DFT results

When Ba2ZrTiO6 (Fm-3m) is calculated with r²SCAN+D3(BJ)-ATM (remark: without LO-TO splitting), the highest phonon wavenumber at q = 0 (without LO–TO splitting) is 787 1/cm.
When MgCdZnTe3 (Cm) is calculated with PET-OMAD-S (machine-learned potential) (remark: without LO-TO splitting), the highest phonon wavenumber at q = 0 (without LO–TO splitting) is 253 1/cm.
When Pt2Pd3 (I4/mmm) is calculated with EAM (force field) (remark: without LO-TO splitting), the highest phonon wavenumber at q = 0 (without LO–TO splitting) is 197 1/cm.
We ran DFT-PBEsol on AuNi3 (Pm-3m) (remark: without LO-TO splitting) and found that its highest phonon wavenumber at q = 0 (without LO–TO splitting) is 257 1/cm.
When BiTeF (P63mc) is calculated with r²SCAN+D3(BJ)-ATM (remark: without LO-TO splitting), the highest phonon wavenumber at q = 0 (without LO–TO splitting) is 216 1/cm.
When RbCd4P2As (R-3m) (+0.5% biaxial strain parallel to (0001)) is calculated with DFT-PBEsol (remark: without LO-TO splitting), the highest phonon wavenumber at q = 0 (without LO–TO splitting) is 271 1/cm.
We ran PET-MAD-S 1.6 (machine-learned potential) on MgAg2SiSe4 (I-42m) (remark: without LO-TO splitting) and found that its highest phonon wavenumber at q = 0 (without LO–TO splitting) is 408 1/cm.
When Mg4ZnS5 (R3m) is calculated with DFT-PBEsol (remark: without LO-TO splitting), the highest phonon wavenumber at q = 0 (without LO–TO splitting) is 410 1/cm.